According to a photodiode's simulation (drift-diffusion, with HSE06's gap and AMSET on r2SCAN's bands), monoclinic Ga6GeAs4Se5 (C2) (wavelength: 580, thickness: 500, diameter: 5, bias: 0, gap: HSE06, bands: semilocal) has a photodetector bandwidth of 42.17 GHz, a quantum efficiency η at λ = 580 nm of 99 %, a bandwidth-efficiency product of 41.61 GHz and a photodiode saturation current density of 6590.5 A/cm².
At the MPB, on r2SCAN with the gap of HSE06 level, tetragonal LaGaN2 (I-42d) shows a minimum pitch between two waveguides at 532 nm of 507 nm.
At the r2SCAN meta-GGA level, NaLiBaGaAlO2N2 (P2/m) shows an E_form of -1.66 eV/atom.
According to r2SCAN meta-GGA, hexagonal ordered Ge0.875Si0.125 (P6_3mc) (carriers: electrons, per-atom: 0.1) has a r2SCAN superconducting transition temperature at a doping of 0.1 electrons per atom of 1.1 K, a T_c (anisotropic, r2SCAN, 0.1 e⁻/atom doping) of 1.1 K, a r2SCAN λ_ep at 0.1 e⁻/atom doping of 0.48 and an Allen-Dynes logarithmic average frequency ω_ln for n-type doping of 0.1 carriers per atom, calculated with r2SCAN of 12.3 meV.
According to r2SCAN meta-GGA, NiGaO2 (P21/m) has a volumetric mass density of 6.16 g cm⁻³, a ΔE vs. competing phases of 181 meV per atom and a crystal binding energy relative to isolated atoms of 4.74 eV/atom.
According to HSE06 hybrid DFT, trigonal Ga4Si2As2TeSe3 (P3m1) has a theoretical lowest direct bandgap of 1.51 eV.
At the r2SCAN meta-GGA level, hexagonal Na2NiBeGa4As3 (P6_3/mmc) shows a volume of 18.9 Å³ per atom.
According to r2SCAN meta-GGA, monoclinic Gd2Fe3Ni7 (C2/m) has a net magnetic moment μ of 0.28 μB per atom.
According to r2SCAN meta-GGA, orthorhombic TaNiOs (Pnma) has a volume of 14.1 Å³ per atom.
At the r2SCAN meta-GGA level, monoclinic AlSbO4 (P2/c) shows an E_form of -2.30 eV/atom.
According to r2SCAN+rVV10, the tetragonal ZnGeAs2(110) surface (P-42c) has a surface formation energy of 0.83 J m-2.
At the r2SCAN meta-GGA level, orthorhombic Sc2Ti3O9 (Cmcm) shows a compression modulus of 178 GPa.
At the r2SCAN meta-GGA level, the (121) surface of orthorhombic ZnSnN2 (Pna21) (remark: may be polar) shows a surface formation energy of 1.72 J m-2.
According to r2SCAN+U, tetragonal GdNi14O16 (P4/mmm) has a maximum local magnetic moment of 6.77 Bohr magnetons and a magnetic polarization J of 0.23 T.
According to HSE06+D3, orthorhombic BaCd2Sb2 (Pnma) has a theoretical lowest direct bandgap of 0.78 eV, a volumetric mass density of 6.73 g cm⁻³ and a ΔE vs. competing phases of 22 meV per atom.
At the r2SCAN meta-GGA level, the orthorhombic Fe2Pd(103) surface (Immm) shows a surface formation energy of 1.97 J m-2.